## w-Ga₀.₇₅Sc₀.₂₅N:Gd with Gd at 2.08% of cation sites, no applied stress, one SQS realization with cell contents Ga₃₅Sc₁₂GdN₄₈
r²SCAN results
remark: not checked against measurements
kt²: 7.0 %